Computed values

Crystal & Case & Theory & Remark & Stable charge state at the VBM of GaN [e] & Thermodynamically stable charge state at E_F = E_CBM in GaN [e] \\
\hline
C on N's site with added H near the interface of Al2O3 on GaN(0001) & 1.5 Å into the GaN from interface 1, the Ga face, (0001), of GaN against Al2O3 & r²SCAN & one site in one model; shallow levels aren't counted; its depth differs with its charge & 1 & 0.00 \\
silicon on the nitrogen site near the interface of Si3N4 on polar-face GaN & 3.9 Å into the GaN from interface 1, the Ga face, (0001), of GaN against Si3N4 & HISS & one site in one model; shallow levels aren't counted; includes a wider rearrangement of the stack & 3 & -1 \\